DFT results

Within r2SCAN+rVV10, tetragonal BaTe2 (101) with a rhombohedral CrGeTe3 (0001) overlayer is found to have a work of separation W_sep of 0.421 J m-2, a shortest nearest-neighbor distance across the interface of 3.17 Å and a dipole potential step across the interface of 0.761 eV.